{"compound": "CuMgP", "space_group": "P6_3mc", "method": "DFT-PBEsol", "electron effective mass [m0]": 0.34}
{"compound": "CdZn2Te3", "space_group": "C2221", "system": "neutral Cd-on-Zn antisite (site 1 of 2), 24-atom cell, from the pure elements", "method": "MACE-MPA-0 (machine-learned potential)", "E_f [eV]": 0.1}
{"compound": "AlNiPtCo", "space_group": "R3m", "system": "(11-20)-oriented surface, 4.0 Å thick", "method": "PBEsol+SOC", "work function Φ [eV]": 4.6}
{"compound": "LiNbO3-type SnZnO3", "system": "Hf incorporated on the Sn sublattice, 1 in every 8 substituted", "method": "DFT-HSE06", "computed largest spacing between adjacent energy levels near the Fermi level [eV]": 3.457, "computed HOMO-LUMO gap [eV]": 3.457, "observed": "undoped SnZnO3 (R3c): band gap 3.4 eV"}
{"compound": "Ag7Pt5", "space_group": "Pm", "system": "neutral Pt-on-Ag antisite defect (site 3 of 7), platinum-rich, 36 atoms/cell", "method": "TM", "remark": "doubtful: it includes the strain energy of another functional's geometry", "E_f [eV]": 0.2}
{"compound": "CsSnSb", "space_group": "P63mc", "system": "(11-20) surface, 6.7 Å film", "method": "DFT-PBEsol", "ionization energy [eV]": 3.0}
{"compound": "Mg2Cd3S4Se", "space_group": "Imm2", "method": "r2SCAN+rVV10", "electron effective mass [m0]": 0.20}
{"compound": "Ra2TeH2", "space_group": "I4/mmm", "method": "DFT-r2SCAN", "remark": "doubtful", "hole effective mass (harmonic mean over directions) [m0]": 5.236}
{"compound": "CuCo3", "space_group": "P4/mmm", "system": "(110)-oriented surface, 7.0 Å thick", "method": "DFT-PBEsol", "work function Φ [eV]": 4.8}
{"compound": "Co2ZrSc", "space_group": "Fm-3m", "method": "DFT-PBEsol", "spin polarization ratio near the Fermi energy [%]": 6.50}
{"compound": "ordered GaP0.8Sb0.2", "space_group": "I-4", "system": "neutral O at an interstitial site, calculated in a cell of 30 atoms", "method": "DFT-HSE06", "computed largest spacing between adjacent energy levels near the Fermi level [eV]": 1.981, "computed HOMO-LUMO gap [eV]": 1.981}
{"compound": "ReWNb2Se8", "space_group": "Pmm2", "system": "Ta incorporated on the Re sublattice, 1 in every 4 substituted", "method": "HSE06+D3(BJ)", "remark": "doubtful", "net spin magnetization integrated over the cell [Bohr magnetons]": 0.001}
{"compound": "TaNi6Zn", "space_group": "P4/mmm", "system": "Sn substituting for Ta, 1 in 4", "method": "r2SCAN+rVV10", "remark": "doubtful: it includes the strain energy of another functional's geometry", "energy of substitution [eV]": 1.2}
{"compound": "Ga4AlN3As2", "space_group": "P1", "method": "DFT-HSE06", "mean atomic volume [Å³ per atom]": 15}
{"compound": "Co3Rh3Mo2", "space_group": "P-6m2", "method": "DFT-r2SCAN", "lattice parameter a [Å]": 5.316, "lattice parameter c [Å]": 4.246}
{"compound": "HfIrSn", "space_group": "F-43m", "system": "(110) surface, 4.5 Å film", "method": "DFT-PBEsol", "density of electronic states g(E) within roughly 0.2 eV on either side of the Fermi level [states/eV per atom]": 1.334}
{"compound": "Pd6FeCr", "space_group": "P4/mmm", "method": "MS-PBEl", "remark": "doubtful: it includes the strain energy of another functional's geometry", "enthalpy of formation [eV atom⁻¹]": -0.1}
{"compound": "Na3Fr2Br5", "space_group": "C2/m", "method": "r2SCAN+rVV10", "remark": "doubtful: it includes the strain energy of another functional's geometry", "enthalpy of formation [eV atom⁻¹]": -2.0}
{"compound": "In2AlP3", "space_group": "P3m1", "system": "Cd substituting for In (site 3 of 4), 1 in 16", "method": "DFT-r2SCAN", "remark": "doubtful: the moment doesn't fit the electron count, so bands are partly filled on this k-mesh", "net spin magnetization integrated over the cell [Bohr magnetons]": 0.556, "max. atomic spin moment ms [Bohr magnetons]": 0.081}
{"compound": "Ni20Fe3B6", "space_group": "Fm-3m", "method": "PBEsol+DMFT", "largest screened d-shell local moment in the paramagnetic phase [Bohr magnetons]": 2.789, "largest unscreened (instantaneous) d-shell local moment [Bohr magnetons]": 2.938}
{"compound": "SnAgPd2", "space_group": "Fm-3m", "system": "(110)-oriented surface, 6.8 Å thick", "method": "DFT-HSE06", "density of electronic states g(E) within roughly 0.2 eV on either side of the Fermi level [states/eV per atom]": 0.390}
{"compound": "InMg2SbO6", "space_group": "R3", "system": "Bi incorporated on the Sb sublattice, with 14.3% bismuth", "method": "DFT-HSE06", "computed largest spacing between adjacent energy levels near the Fermi level [eV]": 3.752, "computed HOMO-LUMO gap [eV]": 3.752}
{"compound": "Mg2YPd", "space_group": "Cmcm", "system": "Pt substituting for Pd, 1 in 6", "method": "DFT-PBEsol", "density of electronic states g(E) within roughly 0.4 eV on either side of the Fermi level [states/eV per atom]": 0.565}
{"compound": "CoTa", "space_group": "Cmcm", "system": "(010)-oriented surface, 12.4 Å thick", "method": "SOGGA", "remark": "doubtful: it includes the strain energy of another functional's geometry", "surface energy [J/m²]": 3.2}
{"compound": "AlGa3P2As2", "space_group": "Amm2", "system": "neutral As self-interstitial, calculated in a cell of 32 atoms", "method": "DFT-PBEsol", "remark": "doubtful: the moment doesn't fit the electron count, so bands are partly filled on this k-mesh", "computed largest spacing between adjacent energy levels near the Fermi level [eV]": 0.642, "computed HOMO-LUMO gap [eV]": 0.000}
{"compound": "ordered Ge0.4Si0.6", "space_group": "I-4m2", "system": "neutral Si self-interstitial, germanium-rich, 30 atoms/cell", "method": "DFT-HSE06", "remark": "doubtful: it includes the strain energy of another functional's geometry", "E_f [eV]": 4.1}
{"compound": "AlCoTi", "space_group": "P6_3/mmc", "system": "(10-10)-oriented surface, 7.2 Å thick", "method": "DFT-PBEsol", "work function Φ [eV]": 3.4}
{"compound": "Al4FeSc2Si2", "space_group": "I4/mmm", "system": "neutral Ar at an interstitial site, calculated in a cell of 36 atoms", "method": "DFT (LDA)", "density of electronic states g(E) within roughly 0.4 eV on either side of the Fermi level [states/eV per atom]": 0.425}
{"compound": "Y2IrNi", "space_group": "Amm2", "system": "(010) surface, 3.9 Å film", "method": "MGGAC", "computed electronic band gap [eV]": 0.0}
{"compound": "InPtZr", "space_group": "F-43m", "system": "(110)-oriented surface, 4.5 Å thick", "method": "SG4", "remark": "doubtful: it includes the strain energy of another functional's geometry", "surface energy [J/m²]": 1.6}
{"compound": "ScY2N3", "space_group": "Cmc2_1", "system": "neutral Cu at an interstitial site, 36-atom supercell, referenced to the pure elements", "method": "AM05", "remark": "doubtful: it includes the strain energy of another functional's geometry", "E_f [eV]": 2.5}
{"compound": "ZrTi2N3", "space_group": "P-3m1", "system": "Bi substituting for Zr, 1 in 8", "method": "r2SCAN+rVV10", "energy of substitution [eV]": 8.3}